Calculated properties

## Y2NiCu [Amm2, No. 38]
SCAN+rVV10 results
ΔEf: -0.4 eV/atom

## BeZnSnSiAs4 [I-4, No. 82]
MACE-MPA-0 (machine-learned potential) results
ΔEf: -0.2 eV/atom

## BaSbO3 [R-3]
GGA-PBEsol results
ΔEf: -2.1 eV/atom

## BaAlSn [P-6m2, No. 187]
RPA@r2SCAN results
ΔEf: -0.6 eV/atom

## K2NaSbO4 [I-4]
r²SCAN results
ΔEf: -1.7 eV/atom

## Hf4PdHg [P4/mmm, No. 123]
GGA-PBEsol results
ΔEf: -0.4 eV/atom

## SrCaNH [R3m, No. 160]
TPSS results
ΔEf: -0.8 eV/atom

## Ca3ZnAl3Cd2 [P-62m, No. 189]
LDA results
remark: doubtful: it includes the strain energy of another functional's geometry
ΔEf: -0.3 eV/atom

## KLiTe [P-6m2, No. 187]
WC results
ΔEf: -1.0 eV/atom

## Ge3Si [P-4m2, No. 115]
GGA-PBEsol results
ΔEf: 0.0 eV/atom

## MgLu2Zn [P4/mmm]
HSE results
ΔEf: -0.2 eV/atom

## YCuIn [C2/m, No. 12]
MACE-MPA-0 (machine-learned potential) results
ΔEf: -0.4 eV/atom

## HfNbAsP [P6_3mc, No. 186]
MS2 results
ΔEf: -1.0 eV/atom

## In3AlAs2SbP [Cm, No. 8]
r2SCAN+rVV10 results
ΔEf: -0.3 eV/atom

## K3RbAg2Sb2 [Pm, No. 6]
GGA-PBEsol results
ΔEf: -0.4 eV/atom

## Lu2NBi [P4/nmm]
MACE-MPA-0 (machine-learned potential) results
ΔEf: -1.3 eV/atom